Computed values

Q: What does r2SCAN+rVV10 give for the reaction Ga-O + HF → Ga-F + H-O of one molecule with one Ga-O bond in InGaZnO4 glass (one 1.89 Å bond screened for low product energy, nearest neighbours 5 O for the attacked Ga and 2 Ga plus 1 Zn for the leaving O, whose remaining bonds lie 96° and 149° from this one) (remark: this method missed its lab check on reaction energies; a learned potential made the glass; other bonds change too; the search is unsure in glasses with a metal; the molecule falls apart with no barrier; the attacked bond doesn't fully break)?
A: The Gibbs free energy of reaction at 25 °C with each gas at 1 bar is -0.98 eV, the Gibbs free energy of reaction at 400 °C with each gas at 1 bar is -0.38 eV and the Gibbs free energy of reaction at 900 °C with each gas at 1 bar is 0.39 eV.

Q: What does r2SCAN+rVV10 give for the reaction Al-O + H2O → Al-OH + H-O of one molecule with one Al-O bond in Al3O3N glass (at one 1.77 Å bond picked for a low product, with the attacked Al bonded to 3 O and 1 N, and the leaving O to 3 Al at angles of 92° and 134° to the bond) (remark: this method missed its lab check on reaction energies; a learned potential made the glass; other bonds change too; the search is unsure in glasses with a metal; the molecule splits at another bond first)?
A: The Gibbs free energy of reaction at 25 °C with each gas at 1 bar is -0.41 eV, the Gibbs free energy of reaction at 400 °C with each gas at 1 bar is 0.26 eV and the Gibbs free energy of reaction at 900 °C with each gas at 1 bar is 1.12 eV.

Q: What does r2SCAN+rVV10 give for the reaction Si-H + H2 → Si-H + H2 of one molecule with one Si-H bond in H12Si108 model of a-Si:H with 10% H (at one 1.5 Å bond picked for a low product, with the attacked Si bonded to 1 H and 3 Si, and the leaving H to 1 Si) (remark: this method missed its lab check on reaction energies; a learned potential made the glass; some cells of the glass have a lower form; an exchange, so it measures only a rearrangement of the glass; counted from a lower form of the glass)?
A: The Gibbs free energy of reaction at 25 °C with the byproduct released to the gas phase and each gas at 1 bar is 0.00 eV, the Gibbs free energy of reaction at 400 °C with the byproduct released to the gas phase and each gas at 1 bar is 0.00 eV and the Gibbs free energy of reaction at 900 °C with the byproduct released to the gas phase and each gas at 1 bar is 0.00 eV.

Q: What does r2SCAN+rVV10 give for the reaction Si-O + HCl → Si-Cl + H-O of one molecule with one Si-O bond in amorphous organosilicate dielectric (SiCOH) with a CH2 bridge fraction of 0.25 (model composition Si32C16O48H32) (single site chosen for a low-energy transition state: bond length 1.63 Å, Si under attack with 3 O and 1 C neighbors, departing O with 2 Si neighbors and a bond angle of 130°) (remark: this method missed its lab check on reaction energies; the glass is a bond-switching model; the attacked bond doesn't fully break)?
A: The Gibbs free energy of reaction at 25 °C with each gas at 1 bar is 1.10 eV, the Gibbs free energy of reaction at 400 °C with each gas at 1 bar is 1.69 eV and the Gibbs free energy of reaction at 900 °C with each gas at 1 bar is 2.43 eV.

Q: What does r2SCAN+rVV10 give for the reaction Si-N + H2 → Si-H + H-N of one molecule with one Si-N bond in Si3N4 glass (single typical site: bond length 1.74 Å, Si under attack with 4 N neighbors, departing N with 3 Si neighbors and angles to the bond of 109° and 130°) (remark: this method missed its lab check on reaction energies; a learned potential made the glass; the attacked bond doesn't fully break)?
A: The Gibbs free energy of reaction at 25 °C with each gas at 1 bar is 2.12 eV, the Gibbs free energy of reaction at 400 °C with each gas at 1 bar is 2.64 eV and the Gibbs free energy of reaction at 900 °C with each gas at 1 bar is 3.34 eV.

Q: What does r2SCAN+rVV10 give for the reaction Nb-O + H2O → Nb-OH + H-O of one molecule with one Nb-O bond in Nb2O5 glass (one bond selected for low TS and product energies, r = 1.86 Å, CN(attacked Nb) = 5 O, CN(leaving O) = 2 Nb, angle at the leaving atom 110°) (remark: this method missed its lab check on reaction energies; a learned potential made the glass; other bonds change too; the search is unsure in glasses with a metal; the attacked bond doesn't fully break; counted from a lower form of the glass)?
A: The Gibbs free energy of reaction at 25 °C with each gas at 1 bar is -0.85 eV, the Gibbs free energy of reaction at 400 °C with each gas at 1 bar is -0.24 eV and the Gibbs free energy of reaction at 900 °C with each gas at 1 bar is 0.53 eV.

Q: What does r2SCAN+rVV10 give for the reaction Si-O + HCl → Si-Cl + H-O of one molecule with one Si-O bond in amorphous Si2N2O (at one 1.6 Å bond picked as typical, with the attacked Si bonded to 3 O and 1 N, and the leaving O to 2 Si at an angle of 145° to the bond) (remark: this method missed its lab check on reaction energies; a learned potential made the glass; other bonds change too; the attacked bond doesn't fully break)?
A: The Gibbs free energy of reaction at 25 °C with each gas at 1 bar is 2.24 eV, the Gibbs free energy of reaction at 400 °C with each gas at 1 bar is 2.86 eV and the Gibbs free energy of reaction at 900 °C with each gas at 1 bar is 3.67 eV.

Q: What does r2SCAN+rVV10 give for the reaction Si-CH3 + H2 → Si-H + CH4 of one molecule with one Si-CH3 bond in amorphous Si36N22C28H54 (SiCN:H, [H] = 39 at.%) (single representative site, Si-C length 1.87 Å, attacked Si coordination 1 H + 3 C, leaving C coordination 3 H + 1 Si, angles at C of 105, 113 and 114 deg to the bond) (remark: this method missed its lab check on reaction energies; the glass is a bond-switching model)?
A: The Gibbs free energy of reaction at 25 °C with the byproduct released to the gas phase and each gas at 1 bar is -0.18 eV, the Gibbs free energy of reaction at 400 °C with the byproduct released to the gas phase and each gas at 1 bar is -0.24 eV and the Gibbs free energy of reaction at 900 °C with the byproduct released to the gas phase and each gas at 1 bar is -0.26 eV.

Q: What does r2SCAN+rVV10 give for the reaction Si-Si + H2O → Si-OH + H-Si of one molecule with one Si-Si bond in amorphous Si40C44H60 (SiC:H, [H] = 42 at.%) (at one 2.39 Å bond picked for a low transition state, with the attacked Si bonded to 2 C and 2 Si, and the leaving Si to 1 H, 2 C and 1 Si at angles of 98°, 116° and 116° to the bond) (remark: this method missed its lab check on reaction energies; the glass is a bond-switching model)?
A: The Gibbs free energy of reaction at 25 °C with each gas at 1 bar is -0.34 eV, the Gibbs free energy of reaction at 400 °C with each gas at 1 bar is 0.27 eV and the Gibbs free energy of reaction at 900 °C with each gas at 1 bar is 1.03 eV.

Q: What does r2SCAN+rVV10 give for the reaction Si-CH3 + HCl → Si-Cl + CH4 of one molecule with one Si-CH3 bond in organosilicate glass (SiCOH) with two methyl groups to three Si (modelled as Si27C18O45H54) (at one 1.85 Å bond picked as typical, with the attacked Si bonded to 3 O and 1 C, and the leaving C to 3 H and 1 Si at angles of 108°, 112° and 113° to the bond) (remark: this method missed its lab check on reaction energies; the glass is a bond-switching model)?
A: The Gibbs free energy of reaction at 25 °C with the byproduct released to the gas phase and each gas at 1 bar is -0.97 eV, the Gibbs free energy of reaction at 400 °C with the byproduct released to the gas phase and each gas at 1 bar is -0.91 eV and the Gibbs free energy of reaction at 900 °C with the byproduct released to the gas phase and each gas at 1 bar is -0.79 eV.

Q: What does r2SCAN+rVV10 give for the reaction Sr-O + H2O → Sr-OH + H-O of one molecule with one Sr-O bond in SrTiO3 glass (at a representative 2.65 Å Sr–O bond, with the attacked Sr coordinated by 7 O, and the leaving O by 1 Ti and 3 Sr at 101°, 116° and 125° to that bond) (remark: this method missed its lab check on reaction energies; a learned potential made the glass; other bonds change too; the search is unsure in glasses with a metal)?
A: The Gibbs free energy of reaction at 25 °C with each gas at 1 bar is -0.01 eV, the Gibbs free energy of reaction at 400 °C with each gas at 1 bar is 0.62 eV and the Gibbs free energy of reaction at 900 °C with each gas at 1 bar is 1.40 eV.

Task: estimate the r2SCAN+rVV10 result for the reaction Mg-O + HF → Mg-F + H-O of one molecule with one Mg-O bond in MgSiO3 glass (at one 3.05 Å bond picked as typical, with the attacked Mg bonded to 5 O, and the leaving O to 2 Si at angles of 77° and 149° to the bond) (remark: this method missed its lab check on reaction energies; a learned potential made the glass; other bonds change too; the search is unsure in glasses with a metal; the attacked bond doesn't fully break; counted from a lower form of the glass).
Answer: Gibbs free energy of reaction at 25 °C with each gas at 1 bar 0.70 eV, Gibbs free energy of reaction at 400 °C with each gas at 1 bar 1.28 eV and Gibbs free energy of reaction at 900 °C with each gas at 1 bar 2.01 eV

Task: estimate the r2SCAN+rVV10 result for the reaction Si-O + HBr → Si-Br + H-O of one molecule with one Si-O bond in organosilicate glass (SiCOH) with one methyl group to each Si (modelled as Si22C22O33H66) (at one 1.64 Å bond picked for a low transition state, with the attacked Si bonded to O at 1.62, O at 1.64, O at 1.65 and C at 1.84 Å, and the leaving O to 2 Si at an angle of 127° to the bond) (remark: this method missed its lab check on reaction energies; the glass is a bond-switching model).
Answer: Gibbs free energy of reaction at 25 °C with each gas at 1 bar 0.71 eV, Gibbs free energy of reaction at 400 °C with each gas at 1 bar 1.26 eV and Gibbs free energy of reaction at 900 °C with each gas at 1 bar 1.95 eV

Task: estimate the r2SCAN+rVV10 result for the reaction Hf-O + NH3 → Hf-NH2 + H-O of one molecule with one Hf-O bond in HfO2 glass (one bond selected for low TS and product energies, r = 1.92 Å, CN(attacked Hf) = 7 O, CN(leaving O) = 2 Hf, angle at the leaving atom 113°) (remark: this method missed its lab check on reaction energies; a learned potential made the glass; other bonds change too; the search is unsure in glasses with a metal; the attacked bond doesn't fully break).
Answer: Gibbs free energy of reaction at 25 °C with each gas at 1 bar 0.13 eV, Gibbs free energy of reaction at 400 °C with each gas at 1 bar 0.78 eV and Gibbs free energy of reaction at 900 °C with each gas at 1 bar 1.59 eV

Q: What does r2SCAN+rVV10 give for the reaction Si-C + HF → Si-F + H-C of one molecule with one Si-C bond in amorphous SiOCN with 11 at.% H (Si40O40N18C10H14 model) (one bond chosen as representative, 1.84 Å long, coordination 1 O + 3 C at the attacked Si and 2 H + 2 Si at the leaving C, angles to the bond at that C 105°, 109°, 114°) (remark: this method missed its lab check on reaction energies; the glass is a bond-switching model)?
A: The Gibbs free energy of reaction at 25 °C with each gas at 1 bar is -0.24 eV, the Gibbs free energy of reaction at 400 °C with each gas at 1 bar is 0.32 eV and the Gibbs free energy of reaction at 900 °C with each gas at 1 bar is 1.06 eV.

Q: What does r2SCAN+rVV10 give for the reaction Ti-O + HF → Ti-F + H-O of one molecule with one Ti-O bond in TiO2 glass (single typical site: bond length 2.17 Å, Ti under attack with 6 O neighbors, departing O with 3 Ti neighbors and angles to the bond of 102° and 112°) (remark: this method missed its lab check on reaction energies; a learned potential made the glass; other bonds change too; the search is unsure in glasses with a metal; the molecule splits at another bond first; the attacked bond doesn't fully break)?
A: The Gibbs free energy of reaction at 25 °C with each gas at 1 bar is 0.56 eV, the Gibbs free energy of reaction at 400 °C with each gas at 1 bar is 1.16 eV and the Gibbs free energy of reaction at 900 °C with each gas at 1 bar is 1.95 eV.

Task: estimate the r2SCAN+rVV10 result for the reaction Al-O + H2O → Al-OH + H-O of one molecule with one Al-O bond in Al2O3 glass (single typical site: bond length 1.79 Å, Al under attack with 4 O neighbors, departing O with 3 Al neighbors and angles to the bond of 125° and 134°) (remark: this method missed its lab check on reaction energies; a learned potential made the glass; other bonds change too; the search is unsure in glasses with a metal; the attacked bond doesn't fully break).
Answer: Gibbs free energy of reaction at 25 °C with each gas at 1 bar 1.03 eV, Gibbs free energy of reaction at 400 °C with each gas at 1 bar 1.71 eV and Gibbs free energy of reaction at 900 °C with each gas at 1 bar 2.58 eV

Task: estimate the r2SCAN+rVV10 result for the reaction Si-H + CH3OH → Si-OCH3 + H2 of one molecule with one Si-H bond in hydrogenated amorphous silicon nitride (SiN:H) with 20% H (modelled as Si44N62H26) (at one 1.48 Å bond picked as typical, with the attacked Si bonded to 1 H and 3 N, and the leaving H to 1 Si) (remark: this method missed its lab check on reaction energies; the glass is a bond-switching model).
Answer: Gibbs free energy of reaction at 25 °C with the byproduct released to the gas phase and each gas at 1 bar -0.54 eV, Gibbs free energy of reaction at 400 °C with the byproduct released to the gas phase and each gas at 1 bar -0.29 eV and Gibbs free energy of reaction at 900 °C with the byproduct released to the gas phase and each gas at 1 bar -0.01 eV

Q: What does r2SCAN+rVV10 give for the reaction Si-CH3 + HCl → Si-Cl + CH4 of one molecule with one Si-CH3 bond in Si30C10O55H30 model of organosilicate glass (SiCOH) with a methyl-to-silicon ratio of 1:3 (one site picked for a low-lying TS, d(Si–C) = 1.84 Å, attacked Si bound to 3 O + 1 C, leaving C to 3 H + 1 Si, ∠Si–C–X = 110°, 111°, 112°) (remark: this method missed its lab check on reaction energies; the glass is a bond-switching model)?
A: The Gibbs free energy of reaction at 25 °C with the byproduct released to the gas phase and each gas at 1 bar is -0.94 eV, the Gibbs free energy of reaction at 400 °C with the byproduct released to the gas phase and each gas at 1 bar is -0.90 eV and the Gibbs free energy of reaction at 900 °C with the byproduct released to the gas phase and each gas at 1 bar is -0.83 eV.

Task: estimate the r2SCAN+rVV10 result for the reaction B-C + H2O → B-OH + H-C of one molecule with one B-C bond in amorphous SiBCN with 8 at.% H (Si28B24N54C8H10 model) (at a representative 1.6 Å B–C bond, with the attacked B coordinated by 2 N and 1 C, and the leaving C by 4 B at 108°, 118° and 119° to that bond) (remark: this method missed its lab check on reaction energies; the glass is a bond-switching model; this glass's gap and easiest reactions may be those of defects).
Answer: Gibbs free energy of reaction at 25 °C with each gas at 1 bar 0.97 eV, Gibbs free energy of reaction at 400 °C with each gas at 1 bar 1.62 eV and Gibbs free energy of reaction at 900 °C with each gas at 1 bar 2.44 eV

Q: What does r2SCAN+rVV10 give for the reaction Zr-O + H2 → Zr-H + H-O of one molecule with one Zr-O bond in ZrO2 glass (single typical site: bond length 2.12 Å, Zr under attack with 7 O neighbors, departing O with 3 Zr neighbors and angles to the bond of 107° and 108°) (remark: this method missed its lab check on reaction energies; a learned potential made the glass; other bonds change too; the search is unsure in glasses with a metal; the attacked bond doesn't fully break)?
A: The Gibbs free energy of reaction at 25 °C with each gas at 1 bar is 2.14 eV, the Gibbs free energy of reaction at 400 °C with each gas at 1 bar is 2.66 eV and the Gibbs free energy of reaction at 900 °C with each gas at 1 bar is 3.37 eV.

Task: estimate the r2SCAN+rVV10 result for the reaction Al-O + HF → Al-F + H-O of one molecule with one Al-O bond in HfAl2O5 glass (for one 1.8 Å Al–O bond chosen for its low-energy transition state, attacked Al coordinated by 4 O, leaving O by 3 Al, Al–O–Al angles 120° and 131° to that bond) (remark: this method missed its lab check on reaction energies; a learned potential made the glass; other bonds change too; the search is unsure in glasses with a metal; the molecule falls apart with no barrier; includes a lasting rearrangement of the glass).
Answer: Gibbs free energy of reaction at 25 °C with each gas at 1 bar -0.95 eV, Gibbs free energy of reaction at 400 °C with each gas at 1 bar -0.37 eV and Gibbs free energy of reaction at 900 °C with each gas at 1 bar 0.39 eV

Q: What does r2SCAN+rVV10 give for the reaction Ge-S + HF → Ge-F + H-S of one molecule with one Ge-S bond in GeS2 glass (attack on Ge bonded to 3 S, cleaving one 2.14 Å bond to S that bridges 2 Ge at 100°, site chosen for low product energy) (remark: this method missed its lab check on reaction energies; a learned potential made the glass; the molecule splits at another bond first; the attacked bond doesn't fully break)?
A: The Gibbs free energy of reaction at 25 °C with each gas at 1 bar is -0.42 eV, the Gibbs free energy of reaction at 400 °C with each gas at 1 bar is 0.12 eV and the Gibbs free energy of reaction at 900 °C with each gas at 1 bar is 0.80 eV.

Task: estimate the r2SCAN+rVV10 result for the reaction Si-F + HF → Si-F + HF of one molecule with one Si-F bond in fluorosilicate glass (SiOF) with 7% F (modelled as Si36F8O68) (at one 1.59 Å bond picked as typical, with the attacked Si bonded to 1 F and 3 O, and the leaving F to 1 Si) (remark: this method missed its lab check on reaction energies; the glass is a bond-switching model; an exchange, so it measures only a rearrangement of the glass).
Answer: Gibbs free energy of reaction at 25 °C with the byproduct released to the gas phase and each gas at 1 bar 0.00 eV, Gibbs free energy of reaction at 400 °C with the byproduct released to the gas phase and each gas at 1 bar 0.00 eV and Gibbs free energy of reaction at 900 °C with the byproduct released to the gas phase and each gas at 1 bar 0.00 eV

Task: estimate the r2SCAN+rVV10 result for the reaction Si-O + HCl → Si-Cl + H-O of one molecule with one Si-O bond in amorphous SiO2 with one OH group per six Si atoms (Si36O75H6 model) (attack at the Si of one SiO4 unit, 1.64 Å bond taken as typical, leaving O shared by 2 Si with a bridging angle of 132°) (remark: this method missed its lab check on reaction energies; the glass is a bond-switching model; includes a lasting rearrangement of the glass).
Answer: Gibbs free energy of reaction at 25 °C with each gas at 1 bar 1.08 eV, Gibbs free energy of reaction at 400 °C with each gas at 1 bar 1.65 eV and Gibbs free energy of reaction at 900 °C with each gas at 1 bar 2.37 eV

Task: estimate the r2SCAN+rVV10 result for the reaction P-O + H2O → P-OH + H-O of one molecule with one P-O bond in BPSG dielectric containing three boron and two phosphorus atoms per 14 silicon atoms (represented by Si28B6P4O75) (attack on P in one PO4 unit, breaking a representative 1.56 Å bond to the O that bridges 1 P and 1 Si at 151°) (remark: this method missed its lab check on reaction energies; the glass is a bond-switching model).
Answer: Gibbs free energy of reaction at 25 °C with each gas at 1 bar -0.02 eV, Gibbs free energy of reaction at 400 °C with each gas at 1 bar 0.59 eV and Gibbs free energy of reaction at 900 °C with each gas at 1 bar 1.37 eV

Q: What does r2SCAN+rVV10 give for the reaction Si-O + HBr → Si-Br + H-O of one molecule with one Si-O bond in amorphous SiO2 (at one 1.62 Å bond picked as typical, with the attacked Si bonded to 4 O, and the leaving O to 2 Si at an angle of 128° to the bond) (remark: this method missed its lab check on reaction energies; a learned potential made the glass)?
A: The Gibbs free energy of reaction at 25 °C with each gas at 1 bar is 1.78 eV, the Gibbs free energy of reaction at 400 °C with each gas at 1 bar is 2.36 eV and the Gibbs free energy of reaction at 900 °C with each gas at 1 bar is 3.10 eV.

Task: estimate the r2SCAN+rVV10 result for the reaction Si-O + H2O → Si-OH + H-O of one molecule with one Si-O bond in phosphosilicate glass with one P to eight Si (modelled as Si32P4O74) (at one 1.6 Å bond picked as typical, with the attacked Si bonded to 4 O, and the leaving O to 2 Si at an angle of 161° to the bond) (remark: this method missed its lab check on reaction energies; the glass is a bond-switching model).
Answer: Gibbs free energy of reaction at 25 °C with each gas at 1 bar 1.05 eV, Gibbs free energy of reaction at 400 °C with each gas at 1 bar 1.68 eV and Gibbs free energy of reaction at 900 °C with each gas at 1 bar 2.47 eV

Task: estimate the r2SCAN+rVV10 result for the reaction Si-O + HF → Si-F + H-O of one molecule with one Si-O bond in Zn2SiO4 glass (for one 1.64 Å Si–O bond chosen for a low-energy transition state, attacked Si bonded to 4 O, leaving O bonded to 1 Si and 2 Zn at 108° and 125° to that bond) (remark: this method missed its lab check on reaction energies; a learned potential made the glass; other bonds change too; the search is unsure in glasses with a metal; includes a lasting rearrangement of the glass).
Answer: Gibbs free energy of reaction at 25 °C with each gas at 1 bar -0.06 eV, Gibbs free energy of reaction at 400 °C with each gas at 1 bar 0.52 eV and Gibbs free energy of reaction at 900 °C with each gas at 1 bar 1.27 eV

Task: estimate the r2SCAN+rVV10 result for the reaction In-O + HF → In-F + H-O of one molecule with one In-O bond in In2O3 glass (for one 2.08 Å In–O bond chosen for its low-energy transition state, attacked In coordinated by 5 O, leaving O by 3 In, In–O–In angles 118° and 119° to that bond) (remark: this method missed its lab check on reaction energies; a learned potential made the glass; other bonds change too; the search is unsure in glasses with a metal; the molecule falls apart with no barrier; the attacked bond doesn't fully break; the energy may include a settling of the glass).
Answer: Gibbs free energy of reaction at 25 °C with each gas at 1 bar -0.55 eV, Gibbs free energy of reaction at 400 °C with each gas at 1 bar 0.05 eV and Gibbs free energy of reaction at 900 °C with each gas at 1 bar 0.82 eV

Task: estimate the r2SCAN+rVV10 result for the reaction Si-H + H2O → Si-OH + H2 of one molecule with one Si-H bond in hydrogenated amorphous silicon carbonitride (SiCN:H) with 21% H (modelled as Si46N32C26H28) (at one 1.49 Å bond picked as typical, with the attacked Si bonded to 1 H, 1 N and 2 C, and the leaving H to 1 Si) (remark: this method missed its lab check on reaction energies; the glass is a bond-switching model; other bonds change too; this glass's gap and easiest reactions may be those of defects).
Answer: Gibbs free energy of reaction at 25 °C with the byproduct released to the gas phase and each gas at 1 bar -0.96 eV, Gibbs free energy of reaction at 400 °C with the byproduct released to the gas phase and each gas at 1 bar -0.84 eV and Gibbs free energy of reaction at 900 °C with the byproduct released to the gas phase and each gas at 1 bar -0.74 eV

Q: What does r2SCAN+rVV10 give for the reaction B-N + H2 → B-H + H-N of one molecule with one B-N bond in amorphous sp²-BN (attack on the B of one BN3 unit, at a 1.51 Å bond selected for a low-lying TS and product, leaving N shared by 3 B at 105° and 135° to that bond) (remark: this method missed its lab check on reaction energies; the glass is a bond-switching model)?
A: The Gibbs free energy of reaction at 25 °C with each gas at 1 bar is -1.95 eV, the Gibbs free energy of reaction at 400 °C with each gas at 1 bar is -1.46 eV and the Gibbs free energy of reaction at 900 °C with each gas at 1 bar is -0.79 eV.